First-principles data

According to r²SCAN+rVV10, atomic Cl adsorbed on hydroxylated monoclinic HfO2(-111), with 2.3 terminal OH and 2.3 bridging OH per nm² (coverage 0.76 per nm²) has a min. d(Cl–Hf), adsorbate Cl to surface Hf of 2.54 Å and a shortest H···Cl hydrogen-bond distance (surface O-H donor) of 2.40 Å.